First-principles data

Q: What does rev-vdW-DF2 give for SiH2I/NiSi(111) (Ni/Si termination, acac precoverage 1.9 × 10¹⁴ cm⁻²) (1.54 nm² cell, acac: acetylacetonate)?
A: The shortest bond from adsorbate Si to surface Si is 2.29 Å, the smallest bond length between Si of the adsorbate and Ni of the surface is 2.53 Å, the smallest bond length between H of the adsorbate and Ni of the surface is 1.67 Å, the largest Si-H bond length inside the adsorbate is 1.60 Å and the length of the Si–I bond in the adsorbed state is 2.49 Å.

Q: What does rev-vdW-DF2 give for SiH3SiH2SiH2 on Si-terminated CoSi2(111) with 3.4 acac nm⁻² preadsorbed (1.49 nm² cell, acac: acetylacetonate) (remark: the surface itself rearranges; the layer has a lower arrangement that the search missed)?
A: The shortest bond from adsorbate Si to surface Si is 2.38 Å, the largest Si-H bond length inside the adsorbate is 1.51 Å and the largest Si-Si bond length inside the adsorbate is 2.40 Å.

Q: What does rev-vdW-DF2 give for SiH2CH3 adsorbed on Si-terminated C54-TiSi2(111) precovered with 3.9 (Cp) per nm² (slab area 1.82 × 10⁻¹⁴ cm² per cell) (remark: the layer has a lower arrangement that the search missed)?
A: The shortest bond from adsorbate Si to surface Si is 2.30 Å, the smallest bond length between Si of the adsorbate and Ti of the surface is 2.93 Å, the smallest bond length between H of the adsorbate and Ti of the surface is 1.98 Å, the length of the C–H bond in the adsorbed state is 1.10 Å, the length of the C–Si bond in the adsorbed state is 1.89 Å and the largest Si-H bond length inside the adsorbate is 1.57 Å.

Task: estimate the rev-vdW-DF2 result for SiH3 on the N(CH3)2-modified NbSi2(10-12) slab (silicon termination, initial N(CH3)2 surface density 3.9 per nm²) (slab area 1.53 × 10⁻¹⁴ cm² per cell).
Answer: shortest bond from adsorbate Si to surface Si 2.34 Å, smallest bond length between Si of the adsorbate and Nb of the surface 2.78 Å, smallest bond length between H of the adsorbate and Nb of the surface 1.97 Å and largest Si-H bond length inside the adsorbate 1.58 Å

Q: What does rev-vdW-DF2 give for SiH3SiHSiH3 on the PF3-modified NiSi2(111) slab (silicon termination, initial PF3 surface density 1.7 per nm²) (slab area 1.15 × 10⁻¹⁴ cm² per cell) (remark: an adsorbed state may be short-lived)?
A: The shortest bond from adsorbate Si to surface Si is 2.35 Å, the largest Si-H bond length inside the adsorbate is 1.51 Å and the intra-adsorbate Si–Si bond length is 2.35 Å.